| Formula | System | Theory | Remark | Result |
|---|---|---|---|---|
| amorphous Ga-Zn oxide (Ga:Zn = 1:1) | Ga atom (neighbours O at 1.83, 1.85 and 1.91 Å; H at 1.56 Å; nearest metal Zn at 2.85 Å; 1.56 Å from the defect) at interstitial H (charge -1; as H on metal; nearest metals Ga at 1.6 Å, Zn at 2.4 Å, Ga at 3.0 Å, Ga at 3.2 Å and Zn at 3.3 Å) | HSE06 ΔSCF on r2SCAN geometries | not checked against measurements; a learned potential made the glass; usually not the lowest form at this charge; without the cell's charged background, about 0.2 eV higher per unit of positive charge | gallium 2p core-level binding energy minus its mean value in the film without defects -0.42 eV |
| elementary step CH3CH2CH2CH2* + * → CH3CH2CHCH2* + H* on Rh(111) | - | optB88-vdW//rev-vdW-DF2 | not checked against measurements | reaction energy relative to isolated adsorbed species, without coadsorbate interactions -0.22 eV |
| corundum (Al2O3) | V_O defect, total magnetic moment 0 μB for q = +2 and 1 μB for q = +1 | HISS | from an extrapolated curve; such barriers missed their lab check, and real ones can be far lower | classical electron trapping barrier from configuration-coordinate potential energy curves, defect charge +2 before capture 2.29 eV |
| hydrogen-terminated silicon (111) with one Si-H bond per top-layer atom | etch step (*Si)3Si(OH) + HF(g) → (*Si)2SiF(OH) + *SiH (HF breaking the Si-Si back bond), 1.15 nm² slab model | HSE06-D3(BJ)//r2SCAN+rVV10 with a ωB97M-V cluster correction | r2SCAN+rVV10 missed its lab check on barriers | ΔE‡ relative to the adsorbed reactants 2.07 eV; transition-state energy relative to the separated reactants 1.67 eV; reverse activation barrier 2.25 eV |
| baddeleyite-type HfO2 | Bi_Hf defect, total magnetic moment 0 μB for q = +1 and 1 μB for q = 0 | DD-r2SCAN | one charge is never the lowest (negative U) | mass-weighted lattice relaxation ΔQ between the +1 and 0 charge states 1.62 amu^½ Å; largest atomic displacement between the +1 and 0 charge states 0.14 Å |
| a Si vacancy with added 2 H near the interface of SiO2 on the polar faces of 4H-SiC | 3.2 Å into the 4H-SiC from interface 1, the Si face, (0001), of 4H-SiC against SiO2 | HSE | one site in one model; the defect moves or rebonds away from this site; a broken-symmetry spin state; not checked against measurements | binding energy (positive if bound) relative to 2 separate atoms of interstitial H 7.0 Å into the 4H-SiC (Fermi level at the VBM of 4H-SiC) 1.54 eV |
| dissociation of adsorbed SiH3F into adsorbed SiH2F and adsorbed H on the Ru/Si-terminated (110) surface of CsCl-type RuSi | - | r2SCAN+rVV10//rev-vdW-DF2 | the same calculation in rev-vdW-DF2 missed its lab check; it probably has a faster way to split | intrinsic activation energy of the surface step, from the adsorbed reactant 0.47 eV; E_TS relative to the gas-phase reactant -1.45 eV |
| 4H-SiC (space group P6₃mc) in which Sn replaces 6.25% of the C atoms (3.0×10²¹ cm⁻³) | periodic supercell, dopant charge state q = 0, h site next to 4 Si, undoped r2SCAN cell parameters, site point group 3m, SOC not included | LAK on r2SCAN geometries | not checked against measurements; another form is close in energy, and other methods may prefer it; the doped cell is a semimetal | calculated mean energy of the second-lowest impurity band in the gap (above the valence band edge) 1.22 eV; calculated bottom of the second-lowest impurity band in the gap (above the valence band edge) 0.81 eV; calculated top of the second-lowest impurity band in the gap (above the valence band edge) 1.64 eV; filling of the second-lowest impurity band in the gap 100 %; share on Sn of the second-lowest impurity band in the gap 34 %; share on Sn's neighbors of the second-lowest impurity band in the gap 21 % |
| ring cleavage of surface-bound cyclo[CCCCHCHCH] to give the open-chain species CCHCHCHCC* on Ir(211) | - | RPBE//rev-vdW-DF2 | - | intrinsic activation energy of the surface step, from the adsorbed reactant 1.16 eV |
| melt-quenched amorphous InGaZnO4 (quench rate 270 K/ps) | 13 non-hydroxyl O atoms (those within 4 Å of the defect) at interstitial H (charge +1; as a hydroxyl; nearest metals Zn at 2.6 Å, Zn at 2.6 Å, Zn at 2.7 Å, In at 2.9 Å and Ga at 3.1 Å) | r²SCAN | not checked against measurements; a learned potential made the glass; without the cell's charged background, about 0.2 eV higher per unit of positive charge | average initial-state O 1s core-level binding energy shift relative to the same atoms in the defect-free structure 0.03 eV |
| rocksalt SnP | - | GGA-PBEsol | not checked against measurements | electron-phonon coupling constant λ 0.453; transport electron-phonon coupling constant λ_tr 0.503; Allen-Dynes logarithmic average phonon frequency 20.6 meV |
| SiI3N(CH3)2* dissociation to N(CH3)2* + SiI3* on TaSi2(10-12)-Si | - | optB88-vdW//rev-vdW-DF2 | not checked against measurements | reaction energy relative to isolated adsorbed species, without coadsorbate interactions -1.25 eV |